- fcc Ir(110) roughened by 0.5 monolayer of its own atoms on random lattice sites, mean of 2 samples, 125 Å² surface cell: r²SCAN + Boltzmann transport (remark: this method missed its lab check) complement of the specularity parameter, 1 - p (0 for specular scattering) 0.802, current-direction-averaged slope of film resistivity versus inverse thickness per surface, thick-film limit 5.61 μΩ cm nm, surface-scattering contribution to the resistivity–thickness product per surface, thick-film limit, current along [11̄0] 4.43 μΩ cm nm, surface-scattering contribution to the resistivity–thickness product per surface, thick-film limit, current along [001] 6.78 μΩ cm nm